Simulation summary

reactant complex for gas-phase oxidative addition of HI to Pt(CH3)2(CO) to give PtH(CH3)2I(CO), 2S+1 = 1 by r2SCAN-D4//ωB97X-D3(BJ) (remark: not checked against measurements) -> H_rel (298 K, separated reactants as zero) -54.7 kJ mol⁻¹
reactant complex of the gas-phase protolysis ScCp2Cl + HCl → ScCpCl2 + CpH, 2S+1 = 1 by r2SCAN-D4//ωB97X-D3(BJ) (remark: not checked against measurements) -> H_rel (298 K, separated reactants as zero) -46.8 kJ mol⁻¹
pre-reaction complex of the gas-phase protolysis AlH(CH3)2 + PH3 → Al(CH3)2(PH2) + H2, 2S+1 = 1 by PBE0-D3(BJ)//ωB97X-D3(BJ) (remark: not checked against measurements) -> H_rel (298 K, separated reactants as zero) -53.2 kJ mol⁻¹
the reactant complex of the gas-phase ligand exchange AlH(CH3)2 + SiCl(CH3)3 → AlH(CH3)Cl + Si(CH3)4, singlet by r2SCAN-D4//ωB97X-D3(BJ) (remark: not checked against measurements) -> H_rel (298 K, separated reactants as zero) -41.8 kJ mol⁻¹
reactant complex of the gas-phase abstraction Ru(CH3)Cp(CO)2 + Cl → Ru(CH2)Cp(CO)2 + HCl, spin multiplicity 2 by PW6B95-D3(BJ)//ωB97X-D3(BJ) (remark: not checked against measurements) -> H_rel (298 K, separated reactants as zero) -85.5 kJ mol⁻¹
intermediate of the gas-phase ligand exchange Rh(EtCp)(cod) + AlCl3 → Rh(cod)Cl + Al(EtCp)Cl2, singlet, with both the old and the new bonds; cod: 1,5-cyclooctadiene by r2SCAN-D4//ωB97X-D3(BJ) (remark: not checked against measurements) -> H_rel (298 K, separated reactants as zero) -48.7 kJ mol⁻¹
reactant complex of the gas-phase ligand exchange CuCl + Si(CH3)3(N(CH3)2) → Cu(N(CH3)2) + SiCl(CH3)3, 2S+1 = 1 by PBE0-D3(BJ)//ωB97X-D3(BJ) (remark: not checked against measurements) -> H_rel (298 K, separated reactants as zero) -172.9 kJ mol⁻¹
an intermediate of the gas-phase ligand exchange MoBr4 + AlI3 → MoBr3I + AlBrI2, triplet, with both the old and the new bonds by ωB97M-V//ωB97X-D3(BJ) (remark: not checked against measurements) -> H_rel (298 K, separated reactants as zero) -74.2 kJ mol⁻¹
the reactant complex of the gas-phase ligand exchange Ti(CH3)Cl3 + AlH(CH3)2 → TiHCl3 + Al(CH3)3, singlet by r2SCAN-D4//ωB97X-D3(BJ) (remark: not checked against measurements) -> H_rel (298 K, separated reactants as zero) -88.2 kJ mol⁻¹
reactant complex of the gas-phase ligand exchange Rh(acac)(cod) + AlH(CH3)2 → RhH(cod) + Al(acac)(CH3)2, singlet; acac: acetylacetonate, cod: 1,5-cyclooctadiene by ωB97M-V//ωB97X-D3(BJ) (remark: not checked against measurements) -> H_rel (298 K, separated reactants as zero) -85.6 kJ mol⁻¹
BCl(CH3)2···Al(CH3)2Cl product complex formed by gas-phase ligand exchange between BCl2CH3 and Al(CH3)3, 2S+1 = 1 by PW6B95-D3(BJ)//ωB97X-D3(BJ) (remark: not checked against measurements) -> H_rel (298 K, separated reactants as zero) -152.0 kJ mol⁻¹
product complex of the gas-phase protolysis Pt(MeCp)(CH3)3 + CH3CH2OH → Pt(CH3CH2O)(CH3)3 + MeCpH, singlet; MeCpH: 1-methylcyclopentadiene by PW6B95-D3(BJ)//ωB97X-D3(BJ) (remark: not checked against measurements) -> H_rel (298 K, separated reactants as zero) 73.4 kJ mol⁻¹
pre-reaction complex of the gas-phase protolysis PtF6 + H2O2 → Pt(OOH)F5 + HF, in the S = 1 spin state by ωB97M-V//ωB97X-D3(BJ) (remark: not checked against measurements; strong spin-orbit coupling is left out) -> H_rel (298 K, separated reactants as zero) -244.5 kJ mol⁻¹
association complex formed by MoHCl3 and SiH4 in the gas phase before they exchange ligands to yield MoH2Cl2 and SiH3Cl, in the S = 1 spin state by r2SCAN-D4//ωB97X-D3(BJ) (remark: not checked against measurements) -> H_rel (298 K, separated reactants as zero) -10.6 kJ mol⁻¹
product complex of the gas-phase protolysis Sc(Me-amd)Cp2 + CH3OH → Sc(CH3O)Cp2 + HMe-amd, singlet; HMe-amd: N,N'-dimethylacetamidine, Me-amd: N,N'-dimethylacetamidinate by ωB97M-V//ωB97X-D3(BJ) (remark: not checked against measurements) -> H_rel (298 K, separated reactants as zero) -84.3 kJ mol⁻¹
reactant complex of the gas-phase ligand exchange Cu(acac)2 + Al(CH3)3 → Cu(acac)(CH3) + Al(acac)(CH3)2, doublet; acac: acetylacetonate by r2SCAN-D4//ωB97X-D3(BJ) (remark: not checked against measurements) -> H_rel (298 K, separated reactants as zero) -91.3 kJ mol⁻¹
the reactant complex of the gas-phase ligand exchange TaH2F3 + SiH4 → TaH3F2 + SiH3F, singlet by r2SCAN-D4//ωB97X-D3(BJ) (remark: not checked against measurements) -> H_rel (298 K, separated reactants as zero) -34.3 kJ mol⁻¹
product complex of the gas-phase abstraction Al(CH3CH(CH3)O)(CH3)2 + NH2 → Al(CH3CH(CH3)O)(CH2)(CH3) + NH3, spin multiplicity 2 by PW6B95-D3(BJ)//ωB97X-D3(BJ) (remark: not checked against measurements) -> H_rel (298 K, separated reactants as zero) -126.4 kJ mol⁻¹
reactant complex of the gas-phase ligand exchange Rh(Me-amd)(CO)2 + AlCl3 → RhCl(CO)2 + Al(Me-amd)Cl2, singlet; Me-amd: N,N'-dimethylacetamidinate by r2SCAN-D4//ωB97X-D3(BJ) (remark: not checked against measurements) -> H_rel (298 K, separated reactants as zero) -161.2 kJ mol⁻¹
pre-reaction complex of the gas-phase protolysis W(CH3O)Br4 + CH3OH → W(CH3O)2Br3 + HBr, spin multiplicity 2 by PW6B95-D3(BJ)//ωB97X-D3(BJ) (remark: not checked against measurements; strong spin-orbit coupling is left out) -> H_rel (298 K, separated reactants as zero) -86.2 kJ mol⁻¹
intermediate species in the vapor-phase ligand exchange of NbHCl4 with BH3 producing NbH2Cl3 and BH2Cl, singlet, with both the reactant and the product bonds by PBE0-D3(BJ)//ωB97X-D3(BJ) (remark: not checked against measurements) -> H_rel (298 K, separated reactants as zero) -89.3 kJ mol⁻¹
intermediate in the gas-phase protonolysis reaction Mo(CH2CHCH2)4 + HI → Mo(CH2CHCH2)3I + CH3CHCH2, singlet state, with the old Mo-C and the new H-C as its only reacting bonds by ωB97M-V//ωB97X-D3(BJ) (remark: not checked against measurements) -> H_rel (298 K, separated reactants as zero) 21.0 kJ mol⁻¹
reactant complex for gas-phase oxidative addition of SiH2Cl2 to Ru(CH2CHCH2)2 to give Ru(CH2CHCH2)2(SiH2Cl)Cl, 2S+1 = 1 by PW6B95-D3(BJ)//ωB97X-D3(BJ) (remark: not checked against measurements) -> H_rel (298 K, separated reactants as zero) -161.3 kJ mol⁻¹
pre-reaction complex of the gas-phase protolysis Hf(NH2)I3 + NH3 → Hf(NH2)2I2 + HI, 2S+1 = 1 by PW6B95-D3(BJ)//ωB97X-D3(BJ) (remark: not checked against measurements) -> H_rel (298 K, separated reactants as zero) -86.3 kJ mol⁻¹
intermediate of the gas-phase ligand exchange Ru(EtCp)(dmpd) + AlCl3 → Ru(EtCp)Cl + Al(dmpd)Cl2, singlet, with both the old and the new bonds; dmpd: 2,4-dimethylpentadienyl by ωB97M-V//ωB97X-D3(BJ) (remark: not checked against measurements) -> H_rel (298 K, separated reactants as zero) -61.4 kJ mol⁻¹
the reactant complex of the gas-phase insertion RhCl(PF3)2 + SiCl2 → Rh(SiCl3)(PF3)2, singlet by PW6B95-D3(BJ)//ωB97X-D3(BJ) (remark: not checked against measurements) -> H_rel (298 K, separated reactants as zero) -139.4 kJ mol⁻¹
product complex (PC) for RhF6 + HCOOH → Rh(HCOO)F5 + HF (protolysis, gas phase), multiplicity = 4 by ωB97M-V//ωB97X-D3(BJ) (remark: not checked against measurements) -> H_rel (298 K, separated reactants as zero) -128.5 kJ mol⁻¹
the reactant complex of the gas-phase protolysis Co(Me-amd)2 + HCl → Co(Me-amd)Cl + HMe-amd, quartet; HMe-amd: N,N'-dimethylacetamidine, Me-amd: N,N'-dimethylacetamidinate by r2SCAN-D4//ωB97X-D3(BJ) (remark: not checked against measurements) -> H_rel (298 K, separated reactants as zero) -45.9 kJ mol⁻¹
the reactant complex of the gas-phase abstraction WOF4 + SiH3 → WOF3 + SiH3F, doublet by r2SCAN-D4//ωB97X-D3(BJ) (remark: not checked against measurements; strong spin-orbit coupling is left out) -> H_rel (298 K, separated reactants as zero) -22.8 kJ mol⁻¹
TaH2(CH3)Cl2···BH2CH3 product complex formed by gas-phase ligand exchange between TaH(CH3)2Cl2 and BH3, 2S+1 = 1 by PBE0-D3(BJ)//ωB97X-D3(BJ) (remark: not checked against measurements) -> H_rel (298 K, separated reactants as zero) -183.8 kJ mol⁻¹
product complex of the gas-phase protonolysis Ti(CH3CH(CH3)O)4 + HCOOH → Ti(CH3CH(CH3)O)3(HCOO) + CH3CH(CH3)OH, 2S+1 = 1 by ωB97M-V//ωB97X-D3(BJ) (remark: not checked against measurements) -> H_rel (298 K, separated reactants as zero) -72.2 kJ mol⁻¹
reactant complex of the gas-phase ligand exchange Mo(CH2CHCH2)Cp(CO)2 + Al(C2H5)3 → Mo(C2H5)Cp(CO)2 + Al(CH2CHCH2)(C2H5)2, 2S+1 = 1 by r2SCAN-D4//ωB97X-D3(BJ) (remark: not checked against measurements) -> H_rel (298 K, separated reactants as zero) -31.5 kJ mol⁻¹